monoclinic CdZr<sub>4</sub> (space group C2/m) by LDA → electronic DOS in a window of about ±0.2 eV centered on the Fermi energy 1.080 states/eV per atom
cubic CuCoP (space group F-43m) by PBEsol → electronic DOS in a window of about ±0.2 eV centered on the Fermi energy 0.790 states/eV per atom, avg. Fermi velocity v<sub>F</sub> 4.560 10⁵ m/s, G<sub>H</sub> 60.99 GPa, isotropic Young's modulus in the Voigt–Reuss–Hill (VRH) scheme 165.1 GPa, C11 253.2 GPa, C12 155.7 GPa
monoclinic Sn<sub>4</sub>Au<sub>3</sub> (space group C2/m) by r²SCAN → electronic DOS in a window of about ±0.2 eV centered on the Fermi energy 0.364 states/eV per atom
tetragonal ScSmSi (space group I4/mmm), in the unit cell of LuScSi by r²SCAN → electronic DOS in a window of about ±0.2 eV centered on the Fermi energy 1.381 states/eV per atom, near-E<sub>F</sub> spin polarization 82.15 %, largest local magnetic moment (spin contribution) 5.366 μB
orthorhombic PdPtLa<sub>2</sub> (space group Pmc2<sub>1</sub>) by HSE06 → electronic DOS in a window of about ±0.2 eV centered on the Fermi energy 0.487 states/eV per atom
Hf2S (space group P63/mmc) by r²SCAN+SOC (remark: doubtful) → electronic DOS in a window of about ±0.2 eV centered on the Fermi energy 0.444 states/eV per atom
hexagonal CuLaGe (space group P-6m2) by HSE06 → electronic DOS in a window of about ±0.2 eV centered on the Fermi energy 0.409 states/eV per atom, avg. Fermi velocity v<sub>F</sub> 2.986 10⁵ m/s
cubic LiPd<sub>2</sub>Sc (space group Fm-3m) by AM05 → electronic DOS in a window of about ±0.2 eV centered on the Fermi energy 0.499 states/eV per atom, avg. Fermi velocity v<sub>F</sub> 5.252 10⁵ m/s
rhombohedral BC<sub>2</sub>V<sub>6</sub> (space group R-3), -0.5% biaxial strain parallel to (0001) by BEEF-vdW → electronic DOS in a window of about ±0.2 eV centered on the Fermi energy 0.807 states/eV per atom
hexagonal PdFeS<sub>2</sub> (space group P-6m2), ε_[0001] = -3%, uniaxial by OFR2 → electronic DOS in a window of about ±0.2 eV centered on the Fermi energy 0.765 states/eV per atom, avg. Fermi velocity v<sub>F</sub> 2.657 10⁵ m/s, near-E<sub>F</sub> spin polarization -22.60 %, largest local magnetic moment (spin contribution) 0.885 μB
tetragonal AgRu<sub>4</sub>MoNb<sub>2</sub> (space group P4/mmm), -2% biaxial strain parallel to (001) by LDA (VWN) → electronic DOS in a window of about ±0.2 eV centered on the Fermi energy 0.828 states/eV per atom
TaNb2MoC4 (space group Cm), +1.8% shear strain between [100] and [010] by HSEsol → electronic DOS in a window of about ±0.2 eV centered on the Fermi energy 0.191 states/eV per atom, energy relative to the unstrained structure 3.195 meV per atom, shear stress τ 5.253 GPa
orthorhombic ScSe<sub>3</sub> (space group Cmcm), ε_[010] = +1.2%, uniaxial by r²SCAN+D3(BJ) → electronic DOS in a window of about ±0.2 eV centered on the Fermi energy 0.157 states/eV per atom, energy relative to the unstrained structure 0.462 meV per atom, uniaxial tensile stress (negative in compression) 0.770 GPa
orthorhombic Cu<sub>6</sub>AgNi (space group Pmm2), -1% biaxial strain parallel to (010) by SG4 → electronic DOS in a window of about ±0.2 eV centered on the Fermi energy 0.412 states/eV per atom
tetragonal PtCu<sub>4</sub>Ti<sub>5</sub> (space group P4/mmm) by r²SCAN+rVV10 → electronic DOS in a window of about ±0.2 eV centered on the Fermi energy 0.708 states/eV per atom, near-E<sub>F</sub> spin polarization 0.65 %, largest local magnetic moment (spin contribution) 0.702 μB
trigonal Fe<sub>5</sub>NiRh<sub>4</sub> (space group P3m1) by PBEsol → electronic DOS in a window of about ±0.2 eV centered on the Fermi energy 1.521 states/eV per atom, near-E<sub>F</sub> spin polarization 5.06 %, largest local magnetic moment (spin contribution) 2.654 μB